| crystal | system | functional | remark | parent bulk phase energy with the monoclinic (P21/c) bulk set to zero [meV per cation] |
|---|---|---|---|---|
| unsupported 5-cation-layer Hf0.5Zr0.5O2 (101) slab cleaved from the tetragonal P42/nmc phase | indices in the a, b, c = 3.6, 3.6, 5.2 Å setting, Hf/Zr alternating plane by plane, after adsorption of 3 H2O per side per 45 Å² cell | LDA on r2SCAN+rVV10 geometries | not checked against measurements | 84.7 |
| unsupported 8-cation-layer HfO2 (110) slab cleaved from the cubic Fm-3m phase | after adsorption of 3 H2O per 36 Å² on each of the two surfaces | r2SCAN+rVV10 | not checked against measurements | 203.1 |
| freestanding ZrO2 membrane with (100) faces and 2 cation layers, derived from the centrosymmetric Pbcn polymorph | indexed with a = 5.0 Å, b = 5.6 Å, c = 5.2 Å, no adsorbates | r2SCAN+rVV10 | not checked against measurements | 142.5 |